When the HI adsorbate on the IrAl(110) slab with mixed Al–Ir termination and a pre-existing I adlayer of 4.9 atoms/nm² (1.02 nm² cell) is calculated with rev-vdW-DF2, the net Bader charge on the adsorbate is 0.12 e, the work function change on adsorption is -0.08 eV and the highest harmonic wavenumber of the adsorbate is 1464 cm-1.

When Si2H6* dissociation into SiH3SiH2* + H* on the Rh(211) surface at an acac coverage of 1.7 nm⁻² (1.78 nm² cell, acac: acetylacetonate) is calculated with RPBE//rev-vdW-DF2 (remark: only an estimate, as no saddle converged), the reverse activation barrier from the separately adsorbed products is 3.79 eV and the energy of the transition state relative to the gas-phase reactant is 2.40 eV.

We ran ωB97M-V/SMD//B3LYP-D4 on aqueous Ga-O scission with H3PO4 as the etching species (GaF2(H2O)-OGa(OH)2(H2O) cluster for Ga2O3) (3 further explicit waters, etchant at 1 mol/L, a path on which the metal first binds the new group) (remark: this method missed its lab check; includes the metal's uptake of water; the metal may hold too few waters; forms with a further bridge, which can be much lower, were left out) and found that its electronic energy of the reactant complex relative to the separated reactants is -127.8 kJ/mol, its electronic energy of the first transition state relative to the separated reactants (Ga-O forms) is -105.1 kJ/mol, its electronic energy of the intermediate relative to the separated reactants (with the bond whole and a new group other than water on the metal) is -141.5 kJ/mol, its electronic energy of the second transition state relative to the separated reactants (Ga-O breaks) is -111.9 kJ/mol and its electronic energy of the product complex relative to the separated reactants is -127.1 kJ/mol.

We ran HSE on interstitial Pt in Ge4SeS3 (P-1) (an ordered alloy) (remark: a lower state may be missing; a further charge may be stable; this method missed its lab check) and found that its highest stable charge is 2 e and its lowest stable charge is 0.00 e.

We ran rev-vdW-DF2 on an ordered monolayer of the aminosilane C16H37NSi (O-H* + R-SiMe2(NMe2) → O-SiMe2R* + HNMe2, R = dodecyl) on hydroxylated monoclinic HfO2(001) surface carrying 7.6 bridging OH per nm² (2.53 molecules per nm², 2 per cell) (remark: this kind of calculation missed its lab check; such changes were mostly too negative) and found that its change in work function on coating (the step in the vacuum level, with no band bending) is -0.34 eV.

When a pair made of a Ga dopant on an In site and an O interstitial in bixbyite In2O3 (#206) (charge +1, C1 symmetry, local vibrational mode: the only one, mainly a stretch of O-O) is calculated with r²SCAN (remark: its lab check passed, but had no case like this), the harmonic wavenumber is 1057 cm-1, the harmonic wavenumber (¹⁸O in place of ¹⁶O at the defect's O) is 1027 cm-1 and the harmonic wavenumber (¹⁸O in place of ¹⁶O at an O 1.35 Å from the defect's O) is 1029 cm-1.

We ran LAK ΔSCF on r2SCAN geometries on a Zn atom (neighbours O at 1.88, 1.89 and 1.90 Å; nearest metal Zn at 2.74 Å; 2.22 Å from the defect) at an O vacancy (charge +2; the missing O was bonded to 1 In and 3 Zn; nearest metals Zn at 2.2 Å, Zn at 2.2 Å, In at 2.6 Å, Zn at 2.6 Å and Zn at 3.5 Å) in amorphous In-Zn-O with In:Zn = 1:3 (remark: not checked against measurements; a learned potential made the glass; without the cell's charged background, about 0.2 eV higher per unit of positive charge) and found that its core-level Zn 2p binding-energy shift (relative to its element's mean in the defect-free film) is 0.74 eV.

When the reaction Ni(CH2CHCH2)(Cp)* → Ni(cyclo[CCHCHCHCH])(CH2CHCH2)* + H* on Si-terminated NiSi2(111) precovered with 7.8 Cl per nm² (1.15 nm² cell) is calculated with rev-vdW-DF2 (remark: the surface itself rearranges; the layer rearranges into a higher form than its reference, and a lower one may exist; a lower path may have been missed), the C-H distance in the transition state (breaking bond) is 1.45 Å, the magnitude of the transition state's imaginary frequency (rigid slab) is 921 cm-1, the net Bader charge on the adsorbate in the transition state is -0.21 e and the zero-point correction to the forward barrier is -0.16 eV.

We ran PBEsol on r2SCAN geometries on an Rh atom dissolved interstitially in amorphous SrTiO3 (charge +2, Fermi level at mid-gap, mean over cells' lowest sites) (remark: not checked against measurements; a learned potential made the glass) and found that its solution energy (against bulk Rh) is 1.89 eV and its solution energy (against a free Rh atom) is -4.79 eV.

When the reaction NH3(g) + CH3* → NH2* + CH4(g) (exchange with a surface group; the molecule's H atom bonds to the surface group's C atom, and the rest of the molecule stays on the surface) at a surface Ga atom on biaxially strained (−3.0%) GaN(0001) with H termination outside the reaction site (H on three top atoms in four, a neighbouring Ga bears H, 0.99 nm² cell) is calculated with r2SCAN+rVV10 (remark: not checked against measurements), the adsorption energy before reaction (negative if bound) is -1.98 eV, the reaction energy (from the separated reactants to the separated products) is -0.89 eV and the reaction energy (from the separated reactants to the adsorbed products, before desorption) is -0.66 eV.

When NH2NH adsorbed on Mo(110) precovered with 1.1 PhMe per nm² (1.75 nm² cell) is calculated with rev-vdW-DF2 (remark: this method missed its lab check on clean surfaces), the formation energy (against NH3(g) and H2(g)) is -0.25 eV.

When Ge3N4 (#176) (β-Si3N4-type structure, in shear on (01-10) along [0001], other stresses relaxed) is calculated with GGA-PBEsol, the true shear stress (at 1.4% shear strain) is 0.93 GPa, the true shear stress (at 3.5% shear strain) is 2.29 GPa, the true shear stress (at 7% shear strain) is 4.49 GPa, the true shear stress (at 10.5% shear strain) is 6.54 GPa, the true shear stress (at 14% shear strain) is 8.42 GPa and the true shear stress (at 17.5% shear strain) is 10.1 GPa.